DFT results

Calculations on the complex formed by S substituting for O and Al substituting for Si in quartz (SiO₂) (P3₂21, no. 154) (charge 0, spin 1/2, about C1 symmetry, nucleus: S with 1 Si at 2.12 Å and 1 Al at 2.33 Å, part of the defect and with the most spin) with HSE yield a ³³S nuclear quadrupole coupling constant of -38.7 MHz, an asymmetry parameter of the electric-field-gradient (EFG) tensor of 0.66, a local spin population from Voronoi analysis of 0.841 electrons, a s-projected spin magnetization within the atom's PAW sphere of 0.017 electrons, an integrated p spin density inside the atomic PAW sphere of 0.511 electrons and an atomic d spin population ρd (PAW sphere) of 0.001 electrons.